Computed values

crystal	theory	interface separation energy [J/m²]	shortest film–substrate distance [Å]	interfacial dipole [eV]
Pnma SrZnO2(100) on C2/c LuNbO4(010)	r²SCAN+rVV10	1.14	2.09	-2.32
tetragonal Cu$_{2}$ZnGeSe$_{4}$ (001) with a hexagonal WSe$_{2}$ (0001) overlayer	r²SCAN+rVV10	0.36	2.52	-0.45